Simulation summary

compound & case & functional & remark & result \\
\hline
NH2* + O* → NH* + OH* on RuAl(110) (Al/Ru termination) & - & optB88-vdW//rev-vdW-DF2 & not checked against measurements & reaction energy (each species adsorbed separately) 0.03 eV \\
the reaction CH3C(C)CH3* → CH3C(C)CH2* + H* on Al-terminated D023-ZrAl3(110) & - & r²SCAN+rVV10//rev-vdW-DF2 & not checked against measurements & reaction energy (each species adsorbed separately) 0.21 eV \\
Si(001)-2x1:Cl & reaction BH3(g) + Cl* → BH2* + HCl(g) (exchange with a surface group; the two bonds swap partners) at a surface Ge atom next to Ge, in-plane supercell area 2.36 nm² & RPBE//r²SCAN+rVV10 & not checked against measurements & reaction energy (from the separated reactants to the separated products) 0.35 eV \\
decomposition of Al(CH3)3* to Al(CH3)2* + CH3* on PF3-covered Al/Rh-terminated RhAl(110) at 3.0 PF3/nm² & slab cell with a surface area of 1.01 nm² & r²SCAN+rVV10//rev-vdW-DF2 & this method puts whole depositions too far uphill; a bond is so stretched that an adsorbate may be little more than its pieces; an adsorbed state may be short-lived & reaction energy (each species adsorbed separately) -0.41 eV \\
Si(111):H with one H per top Si & etch step OH(g) → OH (on its neighbour Si and a further Si), with the surface's Si-Si parted (the first reaction of OH• near the Si-Si back bond of (*Si)2Si(OH)2; once the site has reacted with 1 H2O), 1.15 nm² slab cell & rev-vdW-DF2//r²SCAN+rVV10 & not checked against measurements; its electronic state is in doubt & reaction energy (from the separated reactants to the product) -2.00 eV \\
the reaction NH3* → NH2* + H* on Ru(10-15) precovered with 1.2 dmpd per nm² & 1.69 nm² cell, dmpd: 2,4-dimethylpentadienyl & rev-vdW-DF2 & not checked against measurements & reaction energy (each species adsorbed separately) -0.51 eV \\
reaction Ti(CH3)2Cp2* + H* → Ti(CH3)Cp2* + CH4* on Si/Ti-terminated Ti5Si3(0001) & - & optB88-vdW//rev-vdW-DF2 & this method puts whole depositions too far uphill; the program warned about an electronic state; an adsorbate's ring lies on the surface, and has nearly left its metal & reaction energy (each species adsorbed separately) -1.01 eV \\
CH3C(C)(O)O* dissociation into CH3C(O)O* and C* on Ir(100) & - & optB88-vdW//rev-vdW-DF2 & not checked against measurements & reaction energy (each species adsorbed separately) -1.41 eV \\
La2Si2O7 (amorphous) & reaction Si-O + HCl → Si-Cl + H-O of one molecule with one Si-O bond, for one 1.6 Å Si–O bond chosen for a low-energy transition state, attacked Si bonded to 4 O, leaving O bonded to 1 Si and 2 La at 95° and 116° to that bond & rev-vdW-DF2 on r²SCAN+rVV10 geometries & the same calculation in r2SCAN+rVV10 missed its lab check on reaction energies; a learned potential made the glass; other bonds change too; the search is unsure in glasses with a metal; the molecule falls apart with no barrier; the attacked bond doesn't fully break & reaction energy (from the free gas and the empty glass, negative if favourable) 0.48 eV \\
the reaction Ni(CH3C(O)CHC(CH2)O)* → Ni* + CH3C(O)CHC(CH2)O* on Al-terminated Ni2Al3(10-11) & - & r²SCAN+rVV10//rev-vdW-DF2 & this method puts whole depositions too far uphill & reaction energy (each species adsorbed separately) -0.59 eV \\
CH3CHCH3* → CH3CCH3* + H* step on the (101) face of Al/Cu-terminated θ-CuAl2 & - & rev-vdW-DF2 & not checked against measurements & reaction energy (each species adsorbed separately) 0.63 eV \\
hydrogenated amorphous silicon carbonitride (SiCN:H) with 21% H (modelled as Si46N32C26H28) & reaction Si-N + HCl → Si-Cl + H-N of one molecule with one Si-N bond, at one 1.73 Å bond picked as typical, with the attacked Si bonded to 1 H, 2 N and 1 C, and the leaving N to 3 Si at angles of 123° and 126° to the bond & rev-vdW-DF2 on r²SCAN+rVV10 geometries & the same calculation in r2SCAN+rVV10 missed its lab check on reaction energies; the glass is a bond-switching model; other bonds change too; this glass's gap and easiest reactions may be those of defects; the molecule splits at another bond first; the attacked bond doesn't fully break & reaction energy (from the free gas and the empty glass, negative if favourable) 2.22 eV \\
hydroxylated rutile SnO2 (110) surface with terminal and bridging OH densities of 4.7 and 4.7 nm⁻² respectively & reaction OH* + NH3 → NH2* + H2O (surface group's replacement), in-plane supercell area 1.29 nm² & RPBE//r²SCAN+rVV10 & not checked against measurements; other bonds change too; sensitive to the slab's thickness & reaction energy (from the separated reactants to the separated products) -0.04 eV; desorption energy of the gaseous product -0.29 eV \\
dissociation of adsorbed CH3CH2I into adsorbed CH3CHI and H on Pt(111) & - & r²SCAN+rVV10//rev-vdW-DF2 & not checked against measurements & reaction energy (each species adsorbed separately) -0.44 eV \\
SiI* + H* ⟶ HI* + Si* over the Si termination of HfSi(210) (axes b < c < a) & - & rev-vdW-DF2 & not checked against measurements & reaction energy (each species adsorbed separately) 0.96 eV \\
the reaction AlH2(hfac)* → AlH2* + hfac* on Cu(111) & hfac: hexafluoroacetylacetonate & rev-vdW-DF2 & this method puts whole depositions too far uphill; a bond is so stretched that an adsorbate may be little more than its pieces & reaction energy (each species adsorbed separately) 1.74 eV \\